compound	case	method	remark	result
trimethylindium adsorbed on clean RuAl(110)	non-dissociative adsorption, θ = 1.00 nm⁻²	r2SCAN+rVV10	at best metastable, as a reacted form is lower in r2SCAN+rVV10	shortest bond from adsorbate In to surface Ru 3.00 Å; shortest bond from adsorbate In to surface Al 2.68 Å; shortest bond from adsorbate C to surface Ru 2.46 Å; shortest bond from adsorbate H to surface Ru 2.05 Å; largest change in In-C bond length on adsorption 0.092 Å; largest change in C-H bond length on adsorption 0.031 Å
Ru(0001) with adsorbed InCl3 and no other surface species or termination layer	coverage 0.99 per nm², reacted: split into InCl (on Ru) and 2 × Cl (on Ru), 2 In-Cl bonds opened	r2SCAN+rVV10	-	shortest bond from adsorbate In to surface Ru 2.71 Å; shortest bond from adsorbate Cl to surface Ru 2.45 Å